Calculated properties

bixbyite indium(III) oxide (Ia-3, cubic), P(O), charge +2, spin 1/2, about C1 symmetry, nucleus: In with 5 O at 2.11 to 2.23 Å and 1 P at 2.74 Å, 2.74 Å from the atom with the most spin | HSE06 (remark: this charge is never the stable one) | ¹¹⁵In nuclear quadrupole coupling constant 219 MHz | ηQ 0.12 | N↑ − N↓ in the atom's Voronoi cell 0.045 electrons | net s-electron spin within the atom's projector augmented-wave sphere 0.001 electrons | spin-up minus spin-down p occupation in the atom's PAW sphere 0.011 electrons | atomic d spin population ρd (PAW sphere) 0.013 electrons